Compound  System  Theory  Remark  Result
gaseous RuMe(CO)2  name: dicarbonyl(methyl)ruthenium  r2SCAN-D4//ωB97X-D3(BJ)  not checked against measurements  vertical IE 8.80 eV; adiabatic IE 7.21 eV; electron affinity (vertical) 1.68 eV; adiabatic electron affinity (AEA) 1.98 eV; anion vertical electron detachment energy (VEDE) 2.16 eV
gaseous Ga(NH2)3  name: triamidogallium  CCSD(T)//ωB97X-D3(BJ)  -  vertical IE 9.30 eV
gaseous BH2Br  name: bromoborane  B2GP-PLYP-D3(BJ)//ωB97X-D3(BJ)  -  vertical IE 10.83 eV; adiabatic IE 10.75 eV
gaseous Cu(acac)(NH3)  name: (acetylacetonato)(ammine)copper  B2GP-PLYP-D3(BJ)//ωB97X-D3(BJ)  not checked against measurements; the double hybrid and the other functionals disagree  vertical IE 7.78 eV; adiabatic IE 7.23 eV